Task: estimate the HSE result for the As_O defect in tetragonal barium titanate in #99 (at the 1b Wyckoff position with 2 Ti nearest neighbours, average distance 2.05 Å) (remark: the perfect host is probably unstable at 0 K).
Answer: distance from the As atom to its nearest neighbour, O (charge +5) 1.74 Å, displacement of the As atom from the lattice site (charge +5) 0.68 Å, distance from the As atom to its nearest neighbour, O (charge +3) 1.81 Å, displacement of the As atom from the lattice site (charge +3) 0.95 Å, distance from the As atom to its nearest neighbour, O (charge +1) 1.92 Å and displacement of the As atom from the lattice site (charge +1) 0.15 Å

Task: estimate the r²SCAN result for interstitial As in ZrO2 in Pca21 (remark: this charge state isn't settled).
Answer: distance from the As atom to its nearest neighbour, O (charge +5) 1.80 Å, distance from the As atom to its nearest neighbour, O (charge +3) 1.74 Å and distance from the As atom to its nearest neighbour, O (charge +1) 1.83 Å

Q: What does r²SCAN give for the As_Ti defect in cubic perovskite strontium titanate (remark: this charge state isn't settled)?
A: The distance from the As atom to its nearest neighbour, O (charge -1) is 1.92 Å and the displacement of the As atom from the lattice site (charge -1) is 0.10 Å.

Task: estimate the r²SCAN result for the As_Zr defect in Pb₂ZrTiO₆ (PZT 50/50) in #160.
Answer: distance from the As atom to its nearest neighbour, O (charge +1) 1.80 Å, displacement of the As atom from the lattice site (charge +1) 0.22 Å, distance from the As atom to its nearest neighbour, O (charge -1) 1.79 Å and displacement of the As atom from the lattice site (charge -1) 0.32 Å

Task: estimate the HSE result for As on Ta's site in ferroelectric LiTaO3 in R3c.
Answer: distance from the As atom to its nearest neighbour, O (charge +1) 1.79 Å, displacement of the As atom from the lattice site (charge +1) 0.21 Å, distance from the As atom to its nearest neighbour, O (charge 0) 1.80 Å, displacement of the As atom from the lattice site (charge 0) 0.03 Å, distance from the As atom to its nearest neighbour, O (charge -2) 1.83 Å and displacement of the As atom from the lattice site (charge -2) 0.25 Å

Task: estimate the r²SCAN result for the As_O defect in HfZrO₄ (HZO) in #4 (ordered alloy, lattice site 2a, coordination shell Zr ×2, Hf ×1, O ×1 at avg. 2.21 Å).
Answer: distance from the As atom to its nearest neighbour, O (charge +1) 1.93 Å, displacement of the As atom from the lattice site (charge +1) 0.69 Å, distance from the As atom to its nearest neighbour, Zr (charge 0) 2.42 Å, displacement of the As atom from the lattice site (charge 0) 0.52 Å, distance from the As atom to its nearest neighbour, Zr (charge -1) 2.41 Å and displacement of the As atom from the lattice site (charge -1) 0.58 Å

Q: What does HSE give for As on In's site in bixbyite In2O3 in Ia-3 (on the 8a site with 6 O neighbours at a mean 2.18 Å) (remark: this charge state isn't settled)?
A: The distance from the As atom to its nearest neighbour, O (charge +2) is 1.88 Å and the displacement of the As atom from the lattice site (charge +2) is 0.00 Å.

Q: What does DD-RSH-CAM give for As on O's site in α-Al2O3 in R-3c?
A: The distance from the As atom to its nearest neighbour, O (charge +5) is 1.69 Å, the displacement of the As atom from the lattice site (charge +5) is 1.19 Å, the distance from the As atom to its nearest neighbour, O (charge +3) is 1.78 Å, the displacement of the As atom from the lattice site (charge +3) is 1.21 Å, the distance from the As atom to its nearest neighbour, O (charge +1) is 1.94 Å and the displacement of the As atom from the lattice site (charge +1) is 0.68 Å.

Task: estimate the r²SCAN result for the As_Mg defect in MgO (magnesium oxide) in #225.
Answer: distance from the As atom to its nearest neighbour, O (charge +3) 1.86 Å, displacement of the As atom from the lattice site (charge +3) 0.01 Å, distance from the As atom to its nearest neighbour, O (charge -1) 2.08 Å, displacement of the As atom from the lattice site (charge -1) 0.62 Å, distance from the As atom to its nearest neighbour, O (charge -2) 2.05 Å and displacement of the As atom from the lattice site (charge -2) 0.73 Å

Task: estimate the DD-RSH-CAM result for the Asᵢ defect in magnesium aluminate spinel.
Answer: distance from the As atom to its nearest neighbour, O (charge +5) 1.80 Å, distance from the As atom to its nearest neighbour, O (charge +3) 1.77 Å, distance from the As atom to its nearest neighbour, O (charge +1) 1.79 Å, distance from the As atom to its nearest neighbour, O (charge 0) 1.74 Å and distance from the As atom to its nearest neighbour, O (charge -1) 1.82 Å